[GGA-PBEsol] orthorhombic PtRh2V (Ama2), neutral rhodium-site vacancy (next to 4 Pt, 4 Rh and 4 V), 32-atom host supercell, chemical potentials taken from the elemental phases: formation energy = 2.23 eV